According to DFT-HSE06, P on Zn's site in MgZnSe2 (space group P-4m2) (an ordered alloy) (remark: a charge may not be stable; the host's gap may be too narrow) has a transition level above valence band (+3/+2) of 0.45 eV, a transition level below conduction band (+3/+2) of 2.49 eV, a transition level above valence band (+2/+1) of 0.61 eV, a transition level below conduction band (+2/+1) of 2.33 eV, a transition level above valence band (-1/-2) of 2.80 eV and a transition level below conduction band (-1/-2) of 0.14 eV. At the LC-ωPBE level, the •Ge≡Ge3 defect near the GeO2/Ge(001) interface (1.5 Å into the Ge from interface 2, total charge 0, reaction: Ge• + H2 → Ge-H + H) (remark: one path at one site in one model; not checked against measurements) shows a reaction energy from separated reactants to separated products of 1.41 eV. According to r2SCAN ΔSCF on r2SCAN+rVV10 geometries, a surface O atom (bonded to H and 2 Zn; 0.1 Å above the adsorbate-free surface's top heavy atom; one of 2 alike) beside the adsorbed product of the step O-H* + Hf(NMe2)4 → O-Hf(NMe2)3* + HNMe2 on hydroxyl-terminated wurtzite ZnO(0001) with bridging OH at a surface density of 5.6 nm⁻² (coverage 0.92 per nm²) (remark: its lab check passed, but had no case like this; the slab has an unscreened polarization field; the slab's own field lowers the top's lines by roughly 0.2 eV against the substrate's; the product may have lower forms) has a core-level O 1s binding energy (from the vacuum level of the adsorbate-free surface, calibrated to one measured line) of 534.02 eV, a core-level O 1s binding-energy shift (relative to the substrate's own line) of 0.75 eV and an initial-state part of the O 1s shift (relative to the substrate's own line) of -0.21 eV. According to rev-vdW-DF2, SiH2(NHtBu)2 adsorbed on bare Ti(0001) (coverage 0.64 per nm², intact) (remark: the same calculation in r2SCAN+rVV10 missed its lab check; at best metastable, as a reacted form is lower in r2SCAN+rVV10) has an adsorption energy (negative if bound) of -3.09 eV. At the r2SCAN+rVV10 level, rutile-structured TiO2 with Ti-site co-substitution of 3 Sb and 1 Li per 16-f.u. supercell (lowest arrangement found, stress-free, space group C2) (remark: not checked against measurements; the rutile cell can't hold a distortion that may lower it) shows an effective coordination number of Sb of 6, a largest displacement of Sb from its ideal site of 0.05 Å, a mean bond length of Li of 2.059 Å, a shortest bond of Li of 2.058 Å, an effective coordination number of Li of 6 and a largest displacement of Li from its ideal site of 0.02 Å. At the r2SCAN ΔSCF on r2SCAN+rVV10 geometries level, a Ta atom (bonded to 5 Cl, and to O of the surface) of intact adsorbed TaCl5 on clean anatase TiO2(101) surface (coverage 0.86 per nm²) (remark: not checked against measurements; less sure for a transition metal in a compound) shows a core-level Ta 4f7/2 binding-energy shift (relative to Ta bonded to 5 Cl in gaseous TaCl5) of -1.60 eV, an initial-state part of the Ta 4f7/2 shift (relative to Ta bonded to 5 Cl in gaseous TaCl5) of -0.29 eV and a final-state (screening) part of the Ta 4f7/2 shift (relative to Ta bonded to 5 Cl in gaseous TaCl5) of -1.31 eV. At the HISS level, a C dangling bond (backed by three Si) with P in place of the C near the interface of Al2O3 on 4H-SiC(0001) (1.1 Å into the 4H-SiC from interface 2, the C face, (000-1), of 4H-SiC against Al2O3) (remark: one site in one model; not checked against measurements) shows a passivation reaction energy (negative if exothermic) exchanging atoms with black P and graphite (Fermi level at mid-gap of 4H-SiC) of -0.70 eV. At the HISS level, a Si vacancy with added H near the interface of SiO2 on Si0.75Ge0.25(001) strained to Si (3.5 Å into the Si0.75Ge0.25 from interface 1) (remark: one site in one model; a nearby site is lower; a lower state of another sort isn't counted; the defect moves or rebonds away from this site; not checked against measurements) shows a binding energy (positive if bound) relative to a free H atom (charge +1 before and after) of 3.76 eV and a binding energy (positive if bound) relative to a free H atom (Fermi level at the CBM of Si0.75Ge0.25) of 3.81 eV. According to LC-ωPBE-D3(BJ)/SMD//B3LYP-D4, the aqueous cleavage of the Si-Si bond of SiH(SiH3)2-SiH3 (a cluster model of silicon) by HF (1 further explicit water, etchant at 1 mol/L, associative path) (remark: this method missed its lab check; the change with temperature is unreliable) has a log10 of the Eyring rate per bond in s⁻¹ (80 °C, 1 mol/L of etchant) of -14.3. At the RPBE-D3//r2SCAN+rVV10 level, N2H4 on 1 ML Cl-capped Si(111) (one Cl atop each top Si) (coverage 0.87 per nm², intact) (remark: not checked against measurements) shows an adsorption energy (negative if bound) of -0.20 eV. At the r2SCAN+rVV10//rev-vdW-DF2 level, the reaction Rh(EtCp)(CO)2* + O* → Rh(EtCp)(CO)* + CO2* on Rh(111) precovered with 7.6 O per nm² (1.57 nm² cell) (remark: the same calculation in rev-vdW-DF2 missed its lab check on clean surfaces' barriers; the layer has a lower arrangement that the search missed; the layer rearranges into a higher form than its reference, and a lower one may exist; the search may have missed a lower arrangement of the layer; the slab's lower magnetic state isn't used; the clean surface's cell may differ in width) shows an energy of the transition state less that on the clean surface, both relative to the gas of 1.34 eV. At the DFT-PBEsol level, Ca/Si co-substituted wurtzite AlN with cation-site fractions of 16.7% Ca and 16.7% Si ((0001) film at +2% biaxial strain, one quasi-random Al32Ca8Si8N48 cell, uniform polarization reversal through the layered hexagonal structure) (remark: the same calculation in r2SCAN+rVV10 missed its lab check; real films switch at far lower fields) shows an intrinsic coercive field from the path's steepest slope (forward) of 30.6 MV/cm and an intrinsic coercive field from the path's steepest slope (backward) of 31.1 MV/cm. At the r2SCAN ΔSCF on HSE06 geometries level, an O atom (bonded to 3 Zr at 2.06 to 2.13 Å; 3.1 Å from the defect's centre; 5.5 Å into the amorphous Hf0.5Zr0.5O2 from the interface) at interstitial H (charge -2; spin moment 1 μB; 4.5 Å into the amorphous Hf0.5Zr0.5O2 from the interface) in a stack of amorphous Hf0.5Zr0.5O2 on amorphous SiO2 (remark: atoms' shifts narrowly missed their lab check; one small model of the interface; the mean of any spin-split line; includes a wider rearrangement of the stack) shows a core-level O 1s binding-energy shift (relative to the mean line inside the amorphous Hf0.5Zr0.5O2 without the defect) of -0.50 eV. According to DD-r2SCAN, C substituting for O adjacent to a missing O atom in monoclinic gallia (on the O site with 3 Ga neighbours at a mean 1.91 Å and the O site with 4 Ga neighbours at a mean 2.01 Å, net spin 1 μB at charge +1 and 0 μB at charge 0, in a metastable form at charge +1) (remark: one charge is never the lowest (negative U); the host also self-traps holes; such barriers missed their lab check, and real ones can be far lower) has a Marcus capture barrier (hole capture at charge 0) of 0.58 eV. At the r2SCAN+rVV10 on rev-vdW-DF2 geometries level, an ordered monolayer of the phosphonic acid C18H39O3P (R-PO(OH)2 → RPO3* + H2, R = octadecyl) on bare Pt(111) (3.75 molecules per nm², 1 per cell) (remark: not checked against measurements) shows a reaction energy per molecule (from the uncoated surface and the gas, negative if favourable) of -1.46 eV and a work function of the uncoated surface of 5.84 eV. At the ωB97X-D3(BJ) level, the transition state of the gas-phase protolysis Hf(N(CH3)2)4 + (CH3)2NNH2 → Hf(CH3N(CH3)NH)(N(CH3)2)3 + HN(CH3)2 (singlet path) shows a magnitude of the imaginary frequency of 1209 cm-1 and a total Hirshfeld charge on the first reactant's atoms of -0.12 e. At the r2SCAN on HSE06 geometries level, N substituting for O adjacent to N substituting for O in A-type lanthanum(III) oxide (charge +3, spin 1/2, on the O site with 4 La at a mean 2.39 Å and the O site with 4 La at a mean 2.39 Å, about Ci symmetry, nucleus: La with 6 O at 2.35 to 3.04 Å and 2 N at 2.58 to 2.61 Å, 2.58 Å from the atom with the most spin, mean of 2 alike) (remark: the isotropic part lacks core polarization) shows an isotropic ¹³⁹La hyperfine coupling a of -31.5 MHz and an axial ¹³⁹La hyperfine coupling b (A∥ = a + 2b) of 8.55 MHz. At the PBEsol on HSE06 geometries level, Ba on Hf's site next to Ti on Hf's site in monoclinic HfO2 (space group P21/c) (charge -3, spin 1/2, about C1 symmetry, nucleus: Ba with 8 O at 2.39 to 3.37 Å, part of the defect, 3.64 Å from the atom with the most spin) shows a quadrupole coupling eQVzz/h of ¹³⁷Ba of 96.8 MHz and a net spin on the atom (in its Voronoi cell) of 0.000 electrons. At the r2SCAN on HSE06 geometries level, Ir substituting for Si in quartz (silicon dioxide) (space group P3_221, #154) (charge -2, spin 1/2, about C1 symmetry) shows a net spin on all the Ir atoms of 0.78 electrons, a net spin on all the O atoms of 0.22 electrons and a net spin on all the Si atoms of 0.00 electrons. At the r2SCAN with half a core hole level, an O atom (neighbours Ga at 1.87 Å (which has 4 O), Zn at 1.96 Å (4 O), In at 2.21 Å (6 O), In at 2.59 Å (6 O)) in amorphous In-Ga-Zn-O (In:Ga:Zn = 2:1:1) (defect-free, quenched sample 7, 1 eV broadening, energy scale calibrated to ZnO's measured peak) (remark: such values missed their lab check; a learned potential made the glass) shows an onset of the O K-edge absorption (where the cross-section reaches 0.25 Mb) of 531.99 eV, a centroid of the O K-edge absorption (over 528 to 548 eV) of 538.65 eV, a peak energy of the O K-edge absorption (1st of 4 peaks) of 534.1 eV, a peak energy of the O K-edge absorption (2nd of 4 peaks) of 536.7 eV, a peak energy of the O K-edge absorption (3rd of 4 peaks) of 538.4 eV and a peak energy of the O K-edge absorption (4th of 4 peaks) of 547.0 eV. At the r2SCAN+rVV10 level, a surface Al atom (bonded to 3 O, and to C and Zn of the adsorbate; level with the adsorbate-free surface's top heavy atom) beside intact adsorbed ZnEt2 on clean amorphous Al2O3 (coverage 0.90 per nm²) (remark: one small patch, and a learned potential made the glass; at best metastable, as a reacted form is lower; a bond of the surface opens) shows a shortest bond length Al-O of 1.70 Å, a longest bond length Al-O of 1.84 Å, a bond length Al-C (to the adsorbate) of 2.09 Å and a bond length Al-Zn (to the adsorbate) of 2.74 Å. According to HSE06 on r2SCAN geometries, an O atom (bonded to 2 In and 2 Ga; 3.61 Å from the defect) at an O vacancy holding one H (charge -1; as H on metal; the missing O was bonded to 1 In, 1 Ga and 1 Zn; nearest metals In at 1.7 Å, Ga at 1.8 Å, Ga at 2.7 Å, Ga at 3.1 Å and In at 3.7 Å) in amorphous In-Ga-Zn-O (In:Ga:Zn = 3:2:1) (remark: such values missed their lab check; a learned potential made the glass; metals trap two of the electrons, and in HSE06 such forms are almost never as stable as charge +1; includes a lasting rearrangement of the glass; the sign means little, as η is near 1) has a quadrupole coupling C_Q of ¹⁷O of 2.45 MHz. At the optB88-vdW//rev-vdW-DF2 level, the reaction Ir(MeCp)(cod)* → Ir(cyclo[CCH2CH2CHCHCH2CH2CH])(MeCp)* + H* on Ir(211) precovered with 7.7 NH per nm² (1.82 nm² cell, cod: 1,5-cyclooctadiene) (remark: the same calculation in rev-vdW-DF2 missed its lab check on clean surfaces' barriers; DFT didn't follow the whole path; it binds differently on the clean surface) shows an energy of the transition state less that on the clean surface, both relative to the gas of 3.90 eV. At the one-shot HSE06 on r2SCAN+rVV10 orbitals and geometries level, a free-standing (100) film of 7 cation layers cut from rock salt (Fm-3m) MgO (3×3 cell, bare, doped with 1 Ba for Mg per 79 Å² cell, dopants in the second cation layer) (remark: the same calculation in r2SCAN+rVV10 missed its lab check) shows a segregation energy from the film's middle (negative if favorable) of -0.407 eV per Ba. According to optB86b-vdW on r2SCAN geometries, vacancy-mediated migration of Li in ZrB2 (zirconium diboride) (space group P6/mmm, #191) (on Zr's site, paired with a vacancy of Zr) (remark: not checked against measurements; may not be converged with the cell's size; a lower, disordered structure isn't counted) has a solute-vacancy binding energy (positive if they attract) of -0.47 eV. According to ωB97M-V with measured sublimation enthalpies and rev-vdW-DF2's formation energy of the solid, TiSi2 deposition via 4 TiF4(g) + 6 SiH2I2(g) → TiSi2(s) + 3 TiI4(g) + 4 SiF4(g) + 6 H2(g) (remark: this method missed its lab check) has a reaction enthalpy at 298 K of -5.55 eV. According to TASK, substitutional Al at the Si site near the interface between SiO2 and the polar faces of 4H-SiC (5.9 Å into the 4H-SiC from interface 1, the Si face, (0001), of 4H-SiC against SiO2) (remark: one site in one model; the same calculation in HSE06 missed its lab check) has a transition level above valence band of 4H-SiC (0/-1) of 0.24 eV. At the ωB97M-V/SMD//B3LYP-D4 level, the oxidation of the Si-Si linkage in SiHF2-SiH3 (a molecular model of silicon) in aqueous media with H2SO5 as the oxidant (3 further explicit waters, etchant at 1 mol/L, its parts already together, multistep oxidation) (remark: this method missed its lab check) shows an electronic energy of the reactant complex relative to the separated reactants of -26.0 kJ/mol, an electronic energy of the first transition state relative to the separated reactants (Si-O forms and H transfer) of -1.2 kJ/mol, an electronic energy of the intermediate relative to the separated reactants (adduct) of -2.0 kJ/mol, an electronic energy of the second transition state relative to the separated reactants (Si-O forms, Si-Si breaks, O-O breaks and H transfer) of 13.3 kJ/mol and an electronic energy of the product complex relative to the separated reactants of -586.8 kJ/mol. According to HSE06-D3(BJ)//r2SCAN+rVV10, the etch step (*Ge)GeF3 + HCl(g) → *GeH + GeClF3(g) (HCl breaking the last Ge-Ge back bond; once the site has reacted with 2 HF) on Ge(111) surface with each topmost Ge atom bonded to one H atom (1.25 nm² cell) (remark: its k-points omit Γ, so the gap may be too wide) has a calculated gap of the thin slab with its surface states (before the step) of 1.85 eV, a highest occupied level of the slab (before the step, relative to vacuum) of -5.63 eV and a lowest unoccupied level of the slab (before the step, relative to vacuum) of -3.78 eV. At the DFT-HSE06 level, oxygen vacancy with 2 incorporated hydrogen atoms near the interface of amorphous HfO2 on amorphous SiO2 (1.5 Å into the amorphous SiO2 from interface 1) (remark: one site in one model) shows a net spin moment (charge state +1) of 1 μB and a largest Hirshfeld spin of one atom, on Hf (charge state +1) of 0.42 μB. At the r2SCAN + defect scattering theory level, a C interstitial adjacent to a missing Al atom in Al3Ti (titanium trialuminide) (space group I4/mmm, #139) (vacancy on the 2b Al site, D022 structure) (remark: not checked against measurements; another form has nearly the same energy) shows a residual resistivity in the dilute limit (averaged over directions) of 13.4 μΩ cm per at.%, a residual resistivity in the dilute limit (along a) of 9.74 μΩ cm per at.% and a residual resistivity in the dilute limit (along c) of 20.7 μΩ cm per at.%. At the DFT-r2SCAN level, a Ga atom (bonded to 5 O at 1.86 to 2.08 Å) (the lower in coupling of 2 such) in non-crystalline In-Ga oxide of metal composition In:Ga = 1:1 (defect-free, quenched sample 6) (remark: such values missed their lab check; a learned potential made the glass) shows a quadrupole coupling C_Q of ⁷¹Ga of -11.5 MHz and a field-gradient asymmetry η of 0.49.